Task: estimate the PBEsol ΔSCF on r2SCAN+rVV10 geometries result for a surface Ti atom (bonded to 9 Ti, and to 2 N of the adsorbate; 0.2 Å above the adsorbate-free surface's top heavy atom) beside the adsorbed product of the step N2H4 → NHNH2* + H* (N2H4 dissociates at a bond to H) on adsorbate-free Ti(0001) (surface coverage 0.84 nm⁻²) (remark: its lab check passed, but had no case like this; the product may have lower forms).
Answer: Ti 2p3/2 core-level binding energy (CLBE, Fermi-level reference, aligned to one measured peak) 453.85 eV and Ti 2p3/2 core-level shift with respect to the substrate line 0.11 eV

Task: estimate the transition-state theory on r2SCAN+rVV10 result for an isolated Co adatom on Mo(110) with 25% Ag in the top layer (remark: not checked against measurements; functionals disagree on its spin; the added element's arrangement is assumed).
Answer: jump rate per path along the easiest diffusion direction at 25 °C 0.013 s⁻¹, jump rate per path along the easiest diffusion direction at 100 °C 11 s⁻¹, jump rate per path along the easiest diffusion direction at 250 °C 21000 s⁻¹ and jump rate per path along the easiest diffusion direction at 400 °C 1.5e+06 s⁻¹